Simulation summary

HSE06 on r²SCAN geometries predicts that an In atom (bonded to 4 O and 1 H; to 5 O without the defect; 1.92 Å from the defect) at an O vacancy holding one H (charge -1; as H on metal; the missing O was bonded to 2 In and 2 Zn; nearest metals Zn at 1.8 Å, In at 1.8 Å, Zn at 2.3 Å, In at 2.3 Å and Zn at 3.3 Å) in amorphous InZnO_x (In/Zn = 2/1) (remark: such values missed their lab check, which had only other elements; a learned potential made the glass; the structure isn't a minimum in HSE06; it may ionize in a larger cell; metals trap two of the electrons, and in HSE06 such forms are almost never as stable as charge +1) has an indium-115 quadrupolar coupling C_Q of 278 MHz.
HSE06 on r²SCAN geometries gives a Ga atom (bonded to 4 O; 3.96 Å from the defect) at interstitial H (charge +1; as a hydroxyl; nearest metals Ga at 2.3 Å, Ga at 2.6 Å, Ga at 2.7 Å, Ga at 3.1 Å and Ga at 3.3 Å) in amorphous GaZnO_x (Ga/Zn = 2/1) (remark: such values missed their lab check; a learned potential made the glass; includes a lasting rearrangement of the glass) a C_Q(⁷¹Ga) of -14.9 MHz.
RPBE//rev-vdW-DF2 gives RuO(chd) adsorbed on Ru(10-15) precovered with 11.8 O per nm² (1.35 nm² cell, chd: 1,3-cyclohexadiene) (remark: the same calculation in rev-vdW-DF2 missed its lab check on clean surfaces; the layer rearranges into a higher form than its reference, and a lower one may exist; an adsorbed state may be short-lived; the search may have missed a lower arrangement of the layer; it binds differently on the clean surface) an adsorption energy relative to that on the clean surface (positive = destabilized) of 3.21 eV.
transition-state theory with Eckart tunneling on ωB97M-V//ωB97X-D3(BJ) gives the protonolysis reaction MoI4 + (CH3)3CNH2 → Mo((CH3)3CNH)I3 + HI in the gas phase (remark: this method missed its lab check on rates) a base-10 logarithm of the high-pressure-limit probability of reaction per collision at 100 °C of -11.4, a base-10 logarithm of the high-pressure-limit probability of reaction per collision at 200 °C of -10.3, a base-10 logarithm of the high-pressure-limit probability of reaction per collision at 300 °C of -9.5 and a base-10 logarithm of the high-pressure-limit probability of reaction per collision at 400 °C of -8.9.
GGA-PBEsol predicts that a superlattice of alternating (110) layers of perovskite BaTiO3 and BaSnO3 (2 and 2 cation planes in turn, stress-free, space group Pma2, pseudocubic axes a ≤ b) (remark: not checked against measurements) has an a-axis lattice constant of 4.033 Å, a b-axis lattice constant of 4.033 Å, a lattice parameter c of 4.109 Å, a volume per f.u. of 66.85 Å^3 and a mean bridging-anion bond angle between neighbouring octahedra of 176.4 deg.
HSE06 on r²SCAN geometries gives a Zn atom (bonded to 4 O; 3.68 Å from the defect) at an O vacancy holding one H (charge +1; as H on metal; the missing O was bonded to 3 In and 1 Zn; nearest metals In at 1.8 Å, Zn at 2.0 Å, In at 2.2 Å, Ga at 3.5 Å and Zn at 3.7 Å) in non-crystalline In–Ga–Zn oxide with [In]:[Ga]:[Zn] = 2:1:2 (remark: such values missed their lab check; a learned potential made the glass; includes a lasting rearrangement of the glass) a zinc-67 quadrupolar coupling C_Q of -16.4 MHz.
transition-state theory on PBEsol gives an isolated Mg adatom at the A step of stepped Hf(0001) (square microfacet) (remark: the same calculation in r2SCAN+rVV10 missed its lab check on barriers; only a scale, as the barrier is under 3 kT) a terrace diffusion hop rate per path at 100 °C of 2.3e+11 s⁻¹, a terrace diffusion hop rate per path at 250 °C of 4.6e+11 s⁻¹ and a terrace diffusion hop rate per path at 400 °C of 6.9e+11 s⁻¹.
transition-state theory on r²SCAN+rVV10 predicts that the reaction Te-O + H2O → Te-OH + H-O of one molecule with one Te-O bond in TeO2 with an amorphous structure (one site chosen for a low-lying TS, d(Te–O) = 2.13 Å, ∠Te–O–Te = 112°, 4 O on the attacked Te, 2 Te on the leaving O) (remark: not checked against measurements; a learned potential made the glass; other bonds change too; may be several orders of magnitude too high; includes the molecule's move from another atom, where it may react more easily; a higher saddle may lie on the way; no tunnelling or back reaction) has a log10 of the rate constant in s⁻¹ from the pre-reaction complex at 25 °C of 2.9.
PBEsol on r²SCAN geometries predicts that interstitial Ru in amorphous GeSe (total cell charge 0, mean over cells of the lowest-energy site) (remark: not checked against measurements; a learned potential made the glass) has an incorporation energy with respect to bulk Ru of -0.46 eV and a solution energy (atomic Ru reference) of -8.23 eV.
harmonic transition-state theory on r²SCAN+rVV10//rev-vdW-DF2 predicts that the reaction AlH3(N(CH3)3)* → AlH2(N(CH3)3)* + H* on Al-terminated Al3Ta(110) precovered with 3.6 N(CH3)2 per nm² (1.4 nm² cell) (remark: the same calculation in rev-vdW-DF2 missed its lab check on clean surfaces' barriers; the layer rearranges into a higher form than its reference, and a lower one may exist; any barrier to entering the layer is left out; only an estimate, as no saddle converged; may be too fast, as any rise to the separated fragments isn't counted) has a log10 of the probability of reaction per impinging gas molecule at 300 °C, provided the layer does not block it of -0.1.
r²SCAN predicts that vacancy-mediated scandium diffusion in platinum dialuminide (PtAl2) (Fm-3m) (substituting for Al, as a complex with a vacant Al site) (remark: this method missed its lab check) has an activation energy of diffusion at a fixed vacancy concentration of 0.82 eV.
r²SCAN+rVV10 gives a C atom (in C4H10AlO; bonded to H, O and 2 C) of the adsorbed product of the step N-H* + AlMe2(OiPr) → N-AlMe(OiPr)* + CH4 on (101) face of alpha-cristobalite (SiO2) bearing 4.9 NH2 groups per square nanometer (θ = 0.61 nm⁻²) (remark: one of several forms of this termination; the surface is metastable, as it has a lower form; the product may have lower forms) an internuclear distance of the carbon-hydrogen bond of 1.10 Å, an internuclear distance of the carbon-oxygen bond of 1.42 Å, a d_C-C of 1.52 Å and a perpendicular height above the outermost heavy atom of the adsorbate-free substrate of 2.3 Å.
PBEsol ΔSCF on r²SCAN+rVV10 geometries predicts that a C atom (in C5H7CuO2; bonded to H and 2 C) of the adsorbed product of the step Si-H* + Cu(acac)2 → Si-Cu(acac)* + Hacac on Si(100)-(2×1), with one H on each dimer atom (coverage 0.85 per nm²) (remark: not checked against measurements; the product may have lower forms) has a C 1s BE shift from C with 4 bonded H neighbors in CH4 vapor of -2.18 eV.
r²SCAN+rVV10 gives the reaction Zn-O + H2S → Zn-SH + H-O of one molecule with one Zn-O bond in InGaZnO4 with an amorphous structure (at one 1.97 Å bond picked for a low transition state and for a low product, with the attacked Zn bonded to 4 O, and the leaving O to 2 Zn and 2 In at angles of 84°, 113° and 166° to the bond) (remark: barely checked against measurements; a learned potential made the glass; other bonds change too; probably about 0.2 eV too low, to judge by coupled cluster on molecules; the search is unsure in glasses with a metal; the attacked bond doesn't fully break) a barrier height ΔE‡ relative to the infinitely separated molecule and glass of 1.16 eV.
ωB97X-D3(BJ) predicts that the product complex of the gas-phase ligand exchange Ni(acac)2 + SiH2I2 → Ni(acac)I + SiH2IOC(CH3)(CHC(CH3)(O)) (triplet; acac: acetylacetonate) has a Ni-O bond length (bond that breaks during the reaction) of 3.49 Å, a Mayer bond order of the reaction's scissile Ni–O bond of 0.00, a Si-I bond length (bond that breaks during the reaction) of 3.86 Å, a Mayer bond order of the reaction's scissile Si–I bond of 0.05, a separation of the nickel and iodine atoms between which the reaction forms a bond of 2.52 Å and a Mayer bond order of the Ni–I bond formed in the reaction of 0.84.
CCSD(T)//ωB97X-D3(BJ) gives the gas-phase protolysis PtH2(MeCp)(CH3) + H2 → PtH3(MeCp) + CH4 (remark: the same calculation in ωB97M-V missed its lab check on activation energies; part of the path wasn't followed, so the barrier may be higher; its basis overbinds saddles with such heavy atoms, so the barrier is probably too low) an enthalpy barrier at 298 K with respect to the free reactants on the singlet potential energy surface of 189.0 kJ/mol.
HSE predicts that an interfacial Al dangling bond backed by three N, with F added, in Si3N4 on the polar faces of Al0.25Ga0.75N (interface 1: metal-face Al0.25Ga0.75N(0001)/Si3N4, 0.7 Å into Al0.25Ga0.75N) (remark: one site in one model; the site was built around H, so may be tight; a lower structure may be missing; not checked against measurements) has an energy gain on capture of a free F atom (positive if bound) without change of the charge state 0 of 6.73 eV, a F binding energy Eb (free-atom reference, EF at the Al0.25Ga0.75N VBM, positive = bound) of 3.53 eV, an Eb vs. free F atom (EF = Ev + Eg/2 in Al0.25Ga0.75N, > 0 if bound) of 5.39 eV and an energy gain on capture of a neutral F atom from vacuum (Fermi level at the Al0.25Ga0.75N conduction-band minimum, positive if exothermic) of 6.73 eV.
DD-PBE0 on HSE06 geometries predicts that the Be(Ga)–In(Ga) center in β-gallium(III) oxide (charge +1, spin 1, on the Ga site with 4 O at a mean 1.84 Å and the Ga site with 6 O at a mean 2.00 Å, about C1 symmetry, nucleus: O with 1 Be at 1.76 Å, 1 Ga at 2.16 Å and 1 In at 2.26 Å, with the most spin) has an isotropic ¹⁷O hyperfine constant A_iso of -28.9 MHz, an anisotropic ¹⁷O hyperfine coupling constant b (A∥ = a + 2b) of -65.5 MHz, a CQ(¹⁷O) of -14.2 MHz and a Voronoi spin population of the atom of 0.923 electrons.
r²SCAN ΔSCF on r²SCAN+rVV10 geometries gives a surface O atom (bonded to H and Ti, and to Hf of the adsorbate; 0.5 Å above the adsorbate-free surface's top heavy atom) beside intact adsorbed HfI4 on hydroxylated (001) surface of anatase TiO2 with 4.7 terminal OH groups per nm² (θ = 0.78 nm⁻²) (remark: its lab check passed, but had no case like this; the real surface's full reconstruction is left out) an EB(O 1s) (adsorbate-free surface E_vac = 0, calibrated to one experimental line) of 537.54 eV, a binding energy offset of the oxygen 1s photoemission peak from the substrate's own peak of 1.89 eV, an initial-state O 1s chemical shift referenced to the substrate signal of 0.73 eV and a relaxation contribution to the O 1s chemical shift with respect to the substrate peak of 1.16 eV.
DD-RSH-CAM gives Rh(Mo) in rhombohedral molybdenum disulphide a shortest Rh–S bond length, q = +1 of 2.31 Å, an off-center distance of the Rh dopant, charge state +1 of 0.27 Å, a shortest Rh–S bond length, q = 0 of 2.26 Å, an off-center distance of the Rh dopant, charge state 0 of 0.49 Å, a shortest Rh–S bond length, q = -1 of 2.26 Å and an off-center distance of the Rh dopant, charge state -1 of 0.58 Å.
LAK with a full core hole on r²SCAN geometries gives an O atom (neighbours Zn at 1.95 Å (which has 4 O), Zn at 2.00 Å (4 O), Zn at 2.04 Å (4 O), Zn at 2.07 Å (4 O)) in non-crystalline In–Ga–Zn oxide with [In]:[Ga]:[Zn] = 1:1:2 (melt-quench model no. 6, without defects, 1 eV smearing, energy calibration from the experimental ZnO peak position) (remark: not checked against measurements; a learned potential made the glass) an O K-edge absorption cross section at the 1st of 2 peaks of 1.02 Mb and an O K-edge XAS peak cross-section (peak 2 of 2) of 0.48 Mb.
r²SCAN on HSE06 geometries predicts that Zn(Sn) in rutile tin dioxide (P4_2/mnm) (charge +2, spin 2, about C2v symmetry, nucleus: O with 2 Sn at 2.16 Å and 1 Zn at 2.33 Å, with the most spin, mean of 2 alike) (remark: a lower, rearranged state exists) has a CQ(¹⁷O) of -13.1 MHz and a Voronoi spin population of the atom of 0.879 electrons.
HSE06 on r²SCAN geometries predicts that an O atom (bonded to 2 In and 1 Ga; 2.29 Å from the defect) at interstitial H (charge -1; as H on metal; nearest metals In at 1.8 Å, In at 2.0 Å, Ga at 2.8 Å, Ga at 2.8 Å and In at 3.2 Å) in amorphous InGaO_x (In/Ga = 1/5) (remark: such values missed their lab check; a learned potential made the glass; usually not the lowest form at this charge; includes a lasting rearrangement of the glass) has a ¹⁷O quadrupolar coupling constant C_Q of 6.23 MHz.
harmonic transition-state theory on rev-vdW-DF2 predicts that the reaction Ru(C6H6)(chd)* → Ru(C6H6)* + chd* on Al/Ru-terminated RuAl(110) (chd: 1,3-cyclohexadiene) (remark: this method missed its lab check on barriers; the path may rise further; only an estimate, as no saddle converged) has a base-10 logarithm of the forward reaction rate constant in s⁻¹ at 200 °C of 0.0, a base-10 logarithm of the forward reaction rate constant in s⁻¹ at 300 °C of 2.2, a base-10 logarithm of the forward reaction rate constant in s⁻¹ at 400 °C of 3.7, a log10 of the reverse rate coefficient in s⁻¹ per surface site at 300 °C, for unit coverages of the reacting species of -19.1 and a log10 of the reaction probability per incident gas molecule at 300 °C of -5.7.
r²SCAN+rVV10 gives a freestanding (-111)-oriented monoclinic Hf0.5Zr0.5O2 (P21/c) thin film with a thickness of 6 cation layers (Hf and Zr in alternate planes, with 2 H2O taken up on each face, doped with 1 La for Hf and 1 interstitial H per 44 Å² cell, dopants in the second cation layer at the face with the higher vacuum level before doping) (remark: not checked against measurements; sensitive to the arrangement of H; the k-mesh can miss a band edge) an ionisation energy at the face with the higher vacuum level before doping of 6.69 eV, an IP at the lower-vacuum-level face (pre-doping) of 6.43 eV, an electron affinity on the side that had the higher vacuum level in the undoped film of 2.45 eV, an EA, face with the lower undoped vacuum level of 2.18 eV and a calculated bandgap (counting any surface states) of 4.25 eV.
r²SCAN predicts that an O atom (neighbours Ga at 1.83 Å (which has 4 O), Ga at 1.96 Å (5 O), Ga at 1.97 Å (5 O)) in amorphous GaZnO_x (Ga/Zn = 5/1) (no defects, quench #7) (remark: not checked against measurements; a learned potential made the glass) has an initial-state ΔBE(O 1s) vs. the O mean in the defect-free film of -0.35 eV.
r²SCAN predicts that W_Ga-H complex near the a-HfO2/a-InGa3Zn2O8 interface (a-InGa3Zn2O8 side of interface 1, d = 1.5 Å) (remark: one site in one model; includes a wider rearrangement of the stack; not checked against measurements) has a binding energy (positive if bound) relative to interstitial H 4.9 Å into the amorphous InGa3Zn2O8, Fermi level at the VBM of amorphous InGa3Zn2O8 of 0.54 eV and an E_bind (> 0 if bound) relative to interstitial H 4.9 Å into amorphous InGa3Zn2O8, EF at CBM (a-InGa3Zn2O8) of 0.54 eV.
LAK on r²SCAN geometries gives cubic ZnS (F-43m) with Al at 6.25% of the Zn positions and a dopant density of 1.6 × 10²¹ /cm³ (non-SOC calculation, ordered array of neutral impurities, host at its undoped r2SCAN lattice constants) (remark: the same calculation in HSE06 missed its lab check; the sampled k-points may miss some valleys) an upward shift of the absorption onset energy (pristine host, same electron density, uniform neutralising background) of 1.224 eV, an electron optical effective mass (undoped host, same electron concentration, jellium background) of 0.520 m₀ and an unscreened plasma energy Ep of the undoped host with an equal conduction-electron density on a uniform positive background of 2.06 eV.
r²SCAN gives the As(Si)–Cl(C) center in 4H-silicon carbide (P6_3mc) (on the hexagonal C and hexagonal Si sites, net moment 1 μB at charge +1 and 0 μB at charge 0) (remark: depends on the cell's size; from an extrapolated curve; such barriers missed their lab check, and real ones can be far lower) a classical hole trapping barrier from configuration-coordinate potential energy curves, defect charge 0 before capture of 1.34 eV.
HSE gives P on O's site in HfZrO4 (P-1) (an ordered alloy, on the 2i site with 1 Hf + 2 Zr + 1 O neighbours at a mean 2.20 Å) (remark: an unsure finite-size correction; the host's gap may be too narrow; not checked against measurements) a trap level Et − Ev (7+/5+) of 2.04 eV and a trap depth Ec − Et (7+/5+) of 3.41 eV.
HSE predicts that interstitial C in monoclinic ZrO2 (P21/c) (net spin 1 μB at charge +3 and 0 μB at charge +2, in a metastable form at charge +2) (remark: one charge is never the lowest (negative U)) has a trap level Et − Ev (3+/2+) of 2.57 eV and a trap depth Ec − Et (3+/2+) of 2.72 eV.
r²SCAN gives mode I cleavage on (11-20) in magnesium (Mg) (P6_3/mmc) (bulk interplanar distance at the cut d = 1.59 Å) (remark: not checked against measurements) an ideal work of separation to form two surfaces relaxed with (1×1) periodicity of 1.676 J/m², an unrelaxed work of separation (both surfaces combined) of 1.697 J/m², a theoretical cohesive strength for rigid-block separation of 8.44 GPa, an opening displacement at peak traction of 0.8 Å and an unrelaxed cleavage energy per broken bond of 0.25 eV.